Compound & Space group & Method & Remark & Result \\
\hline
rhombohedral As2CdCs2Rb2 & R-3m & r2SCAN+rVV10 & - & electric field gradient V_zz at Cs -0.084 ×10²¹ V/m²; asymmetry parameter of the electric field gradient at Cs 0.00; size of the Cs NMR quadrupolar coupling C_Q 0.0070 MHz; highest ν_NQR(Cs) 0.0015 MHz; electric field gradient V_zz at Rb 6.93 ×10²¹ V/m²; asymmetry parameter of the electric field gradient at Rb 0.00 \\
Cs2SiCl5F & I4mm & r2SCAN+rVV10 shifted to the HSE06 gap & - & threshold energy for direct absorption of 1 per micrometer 5.69 eV; calculated absorption onset relative to the band gap 0.62 eV; threshold energy for direct absorption of 10 per micrometer 8.06 eV; direct absorption coefficient at 589 nm 0.00 per μm; ideal solar cell efficiency η (thickness L = 0.5 μm, direct absorption) 0.0 % \\
BeAlF5 & C2/c & DFT-HSE06 & - & calculated minimum direct band gap 10.72 eV; calculated electronic band gap E_g with SOC included 10.67 eV \\
tetragonal Au3Ba2CuGe4 & P-4m2 & DFT-r2SCAN & metallic, and in good metals electrons carry most of the heat & ratio of bulk modulus to shear modulus 2.41; longitudinal speed of sound 3.55 km/s; transverse speed of sound 1.83 km/s; average sound speed v_avg 2.05 km/s; Θ_D 218 K; κ_L,min 0.51 W m⁻¹ K⁻¹ \\
monoclinic AsHf4Te5 & C2/m & r2SCAN+rVV10 & - & PDOS(E_F) of hafnium 5d orbitals per eV per atom of Hf 0.55; PDOS(E_F) of arsenic 4s orbitals per eV per atom of As 0.005; PDOS(E_F) of arsenic 4p orbitals per eV per atom of As 0.032; PDOS(E_F) of tellurium 5s orbitals per eV per atom of Te 0.004; PDOS(E_F) of tellurium 5p orbitals per eV per atom of Te 0.12 \\
tetragonal CuFe2Pt3 & P4/mmm & DFT-r2SCAN & - & ΔH_f -0.30 eV atom⁻¹ \\
monoclinic BrCl2Cr & C2/m & r2SCAN+U+rVV10 & - & Cr 3d PDOS per atom integrated over occupied states 4.5; barycentre of the filled part of the Cr 3d band referenced to the valence band edge E_v -2.37 eV; Br 4p PDOS per atom integrated over occupied states 5.3; barycentre of the filled part of the Br 4p band referenced to the valence band edge E_v -1.85 eV; Cl 3p PDOS per atom integrated over occupied states 5.4; barycentre of the filled part of the Cl 3p band referenced to the valence band edge E_v -2.60 eV \\
Cs2CeBr5 & Pnma & r2SCAN+U & - & average volume of cesium atoms by Bader partitioning 39.3 Å^3; average volume of cerium atoms by Bader partitioning 21.3 Å^3; average volume of bromine atoms by Bader partitioning 42.0 Å^3 \\